Calculated properties

Crystal, Case, Functional, Remark, Result
reaction Ta(CH3NCH2)(N(CH3)2)* → Ta(N(CH3)2)* + CH3NCH2* on Al-terminated Al3Ta(110), -, rev-vdW-DF2, this method puts whole depositions too far uphill, "surface reaction energy ΔE, each adsorbate in its own cell 1.34 eV"
rutile TiO₂ with 1 Pb_Ti and 1 V_O per 8-f.u. cell, "lowest arrangement found, stress-free, space group Cm", DFT (PBEsol), not checked against measurements; the rutile cell is partly reconstructed, "minimum Γ-point optical phonon wavenumber (23-atom cell, without LO/TO splitting) 63 cm-1; ω_max(Γ) (optical modes, 23-atom cell, no LO-TO splitting) 835 cm-1"